{"compound": "antiperovskite Mn4N", "space_group": "Pm-3m", "method": "r2SCAN", "averaged Mn self-IFC [N/m]": 140, "averaged N self-IFC [N/m]": 256}
{"compound": "tetragonal Be₂Y₂GeO₇", "space_group": "P4̄2₁m, No. 113", "method": "r2SCAN", "averaged Y self-IFC [N/m]": 214, "averaged Be self-IFC [N/m]": 280, "averaged Ge self-IFC [N/m]": 641, "averaged O self-IFC [N/m]": 265}
{"compound": "trigonal V₂BaSiO₈", "space_group": "P3̄, No. 147", "method": "r2SCAN", "averaged Ba self-IFC [N/m]": 74, "averaged V self-IFC [N/m]": 833, "averaged Si self-IFC [N/m]": 419, "averaged O self-IFC [N/m]": 283}
{"compound": "4H-SnSe₂", "space_group": "P6₃mc, No. 186", "method": "r2SCAN+rVV10", "averaged Sn self-IFC [N/m]": 145, "averaged Se self-IFC [N/m]": 104}